Task: estimate the r2SCAN+rVV10 result for monoclinic AsAuSe (P21/c).
Answer: enthalpy of formation -0.08 eV/atom